Computed values

formula	symmetry	functional	computed direct band gap [eV]
Ag2ZnGa2S5	Cm, monoclinic	GW (G₀W₀@r2SCAN)	1.766